{"compound": "vanadium disulfide", "system": "ultrathin sheet", "method": "DFT-LDA", "density of states N(E) averaged over approximately EF ± 0.2 eV [states/eV per atom]": 0.624, "spin polarization around the Fermi energy [%]": -17.28, "maximum local spin moment [μ_B]": 0.617}
{"compound": "cubic Cd3Nb2Sb4", "space_group": "P-43m", "method": "DFT (PBEsol)", "density of states N(E) averaged over approximately EF ± 0.2 eV [states/eV per atom]": 0.764}
{"compound": "orthorhombic Hf7Sr", "space_group": "Pmm2", "system": "biaxially strained by +0.75% in the (001) plane", "method": "DFT (PBE)", "density of states N(E) averaged over approximately EF ± 0.2 eV [states/eV per atom]": 0.883, "energy difference ΔE with respect to the unstrained lattice [meV/atom]": 1.359, "average in-plane normal stress (+ tensile, − compressive) [GPa]": 1.200}
{"compound": "monoclinic ordered Hf0.5Ti0.5N", "space_group": "C2/m", "system": "biaxially strained by +1.6% in the (001) plane", "method": "r2SCAN meta-GGA", "density of states N(E) averaged over approximately EF ± 0.2 eV [states/eV per atom]": 0.415, "energy difference ΔE with respect to the unstrained lattice [meV/atom]": 9.263, "average in-plane normal stress (+ tensile, − compressive) [GPa]": 8.643}
{"compound": "hexagonal close-packed iridium", "system": "biaxially strained by +1% in the (0001) plane", "method": "r2SCAN meta-GGA", "density of states N(E) averaged over approximately EF ± 0.2 eV [states/eV per atom]": 1.204, "average in-plane normal stress (+ tensile, − compressive) [GPa]": 6.253}
{"compound": "trigonal Zr3STe5", "space_group": "P3m1", "system": "biaxially strained by -3% in the (0001) plane", "method": "DFT-LDA", "density of states N(E) averaged over approximately EF ± 0.2 eV [states/eV per atom]": 0.368}
{"compound": "tetragonal VHf3CN3", "space_group": "I4mm", "method": "DFT (PBE)", "remark": "doubtful", "density of states N(E) averaged over approximately EF ± 0.2 eV [states/eV per atom]": 0.444}
{"compound": "hexagonal germanium", "space_group": "P6_3/mmc", "method": "WC", "density of states N(E) averaged over approximately EF ± 0.2 eV [states/eV per atom]": 0.444}
{"compound": "trigonal RuV3CN3", "space_group": "P3m1", "method": "DFT (PBE)", "density of states N(E) averaged over approximately EF ± 0.2 eV [states/eV per atom]": 0.563}
{"compound": "tetragonal TaTiCN", "space_group": "P4/mmm", "method": "LAK", "density of states N(E) averaged over approximately EF ± 0.2 eV [states/eV per atom]": 0.338, "average vF [10⁵ m/s]": 8.248}
{"compound": "trigonal Mo2WZrN4", "space_group": "P-3m1", "system": "biaxially strained by +2.4% in the (0001) plane", "method": "optB86b-vdW", "density of states N(E) averaged over approximately EF ± 0.2 eV [states/eV per atom]": 0.423}
{"compound": "monoclinic SbNbF8", "space_group": "C2/m", "method": "PBE+D3(BJ)", "density of states N(E) averaged over approximately EF ± 0.2 eV [states/eV per atom]": 0.257}
{"compound": "rhombohedral AlPb", "space_group": "R-3m", "method": "r2SCAN meta-GGA", "density of states N(E) averaged over approximately EF ± 0.2 eV [states/eV per atom]": 0.451, "average vF [10⁵ m/s]": 13.12}
{"compound": "Co3PdGeSi3", "space_group": "R3", "method": "PW91", "density of states N(E) averaged over approximately EF ± 0.2 eV [states/eV per atom]": 0.443}
{"compound": "Mn2Fe2PtNi3", "space_group": "Amm2", "system": "+0.5% uniaxial strain along [100]", "method": "WC", "density of states N(E) averaged over approximately EF ± 0.2 eV [states/eV per atom]": 0.880, "spin polarization around the Fermi energy [%]": -31.15, "maximum local spin moment [μ_B]": 3.113}
{"compound": "InLiO", "space_group": "P4/mmm", "system": "-2.25% biaxial strain in the (001) plane", "method": "DFT (PBEsol)", "density of states N(E) averaged over approximately EF ± 0.2 eV [states/eV per atom]": 0.144, "energy difference ΔE with respect to the unstrained lattice [meV/atom]": 7.764, "average in-plane normal stress (+ tensile, − compressive) [GPa]": -4.048}